According to DD-PBE0 on HSE06 geometries, Si incorporated on the Al sublattice next to a vacancy on the O sublattice in theta-Al2O3 (charge: 0 e, spin: 1/2, sites: Al (CN = 4, mean d(Al–O) = 1.77 Å) and O (CN = 3, mean d(O–Al) = 1.79 Å), approx. symmetry: C1) has a net spin on all the Al atoms of 0.54 electrons, a net spin on all the O atoms of 0.30 electrons and a net spin on all the Si atoms of 0.15 electrons. At the detailed balance with unit sticking on rev-vdW-DF2 level, CH3CH2CH3 on the Co/Si-terminated (110) surface of CoSi2 (remark: this method missed its lab check on binding energies) shows a log10 of the desorption rate constant in s⁻¹ (200 °C) of 11.6, a log10 of the desorption rate constant in s⁻¹ (300 °C) of 12.2 and a log10 of the desorption rate constant in s⁻¹ (400 °C) of 12.5. According to PBEsol on HSE06 geometries, Hf incorporated on the In sublattice next to a vacancy on the In sublattice in bixbyite In2O3 (Ia-3, No. 206) (charge -1, spin 1/2, on the In site with 6 O at a mean 2.18 Å and the In site with 6 O at a mean 2.19 Å, about C1 symmetry, nucleus: Hf with 6 O at 1.97 to 2.24 Å, part of the defect, 5.39 Å from the atom with the most spin) (remark: this charge is never the stable one; the isotropic part lacks core polarization) has an isotropic ¹⁷⁷Hf hyperfine coupling a of -0.35 MHz and an axial ¹⁷⁷Hf hyperfine coupling b (A∥ = a + 2b) of 0.01 MHz. At the r2SCAN meta-GGA level, Ni diffusing interstitially in orthorhombic TiSi (Pnma, No. 62) (cell edges ordered b < c < a) shows a Bader charge of Ni (at the transition state) of -1.13 e, a magnetic moment of Ni (at the transition state) of 0 μB, a relaxation volume (at the transition state) of 16.0 Å³, a shortest Ni-Ti distance (at the transition state) of 2.07 Å and a shortest Ni-Si distance (at the transition state) of 2.15 Å. At the LAK on r2SCAN geometries level, InSb (F-43m) with Y on 3.12% of the In sites (4.5×10²⁰ cm⁻³) (periodic array of neutral dopants, at the undoped r2SCAN+rVV10 lattice, no spin-orbit coupling) (remark: the same calculation in HSE06 missed its lab check) shows a calculated change in the band gap on doping (between the host-like band edges) of 0.139 eV. According to r2SCAN on HSE06 geometries, Zr incorporated on the Ga sublattice in zinc-blende GaAs (F-43m, No. 216) (charge 0, spin 1/2, about D2 symmetry, nucleus: Zr with 4 As at 2.61 Å, part of the defect and with the most spin) (remark: hardly checked against measurements for such a metal; another electronic state than HSE06's; the orbital term is left out, and may be large; the isotropic part lacks core polarization; in a test radical the isotropic part was over 25% off the all-electron value) has an axial ⁹¹Zr hyperfine coupling b (A∥ = a + 2b) of -2.77 MHz. According to DFT (PBEsol), the band of the Si-B stretch of BH2 bonded to two Si (the lower in wavenumber of 2 such; one mode per cell) at the reacting site after the step BH3(g) + H* → BH2* + H2(g) (at a surface Si atom) on hydrogen-terminated Si(001) 2×1 surface (in-plane cell area of 2.4 nm²) (remark: other bonds also changed, which the equation doesn't show; the product may have lower forms) has a harmonic wavenumber of 487 cm-1. According to r2SCAN+rVV10//rev-vdW-DF2, SiH3N(CH3)2 adsorbed on Si-terminated C54-TiSi2(111) precovered with 3.9 (Cp) per nm² (in-plane cell area 1.82 nm²) (remark: the same calculation in rev-vdW-DF2 missed its lab check on clean surfaces; it may split as it lands; the layer has a lower arrangement that the search missed) has an adsorption energy (negative if bound) of -0.43 eV. At the rev-vdW-DF2 level, gaseous Co(C15H23Si2)(cod) (C15H23Si2 has SMILES C[Si](C)(C)c1cc([Si](C)(C)C)[c-]2ccccc12) (from the crystal with space group P21/c, 4 formula units per primitive cell) shows a dipole moment of 0.36 D and a mean Co-C bond length of 2.064 Å. According to PBEsol on HSE06 geometries, N incorporated on the O sublattice next to Na in an interstitial position in α-quartz SiO2 (P3221, No. 154) (charge -1, spin 1/2, about C1 symmetry, nucleus: Si with 4 O at 1.66 to 1.76 Å, with the most spin) (remark: this charge is never the stable one) has a net spin on the atom (in its Voronoi cell) of 0.410 electrons. According to ωB97M-V/SMD//B3LYP-D4 with no outer waters, the aqueous conversion of [La(C6H5O2)(H2O)8]²⁺ (tricapped trigonal prismatic, singlet, ligand bound by 1 phenolic O, protonated at phenolic O) to [La(C6H5O2)(H2O)7]²⁺ (square antiprismatic, singlet, ligand bound by 1 phenolic O, protonated at phenolic O) (balanced by liquid water; ligand, in any protonation state: catecholate) (remark: not checked against measurements) has a standard Gibbs energy change at 25 °C of -5.9 kJ/mol. According to r2SCAN+rVV10, a shorted capacitor of tetragonal (P4mm) KNbO3 (001) between V(001) electrodes (16 cation planes thick, ending in NbO2 below and KO above, bcc V strained to fit the film, abrupt single-domain model, polarized away from the top interface, at the interface that the polarization points toward) (remark: not checked against measurements; the electrode is strained by up to 5.8%) has an areal density of contacts from the film's O to the electrode's V of 12.7 per nm², a shortest length of contacts from the film's O to the electrode's V of 1.96 Å, a mean length of contacts from the film's O to the electrode's V of 1.96 Å, an areal density of contacts from the film's Nb to the electrode's V of 31.7 per nm², a shortest length of contacts from the film's Nb to the electrode's V of 2.76 Å and a mean length of contacts from the film's Nb to the electrode's V of 2.89 Å.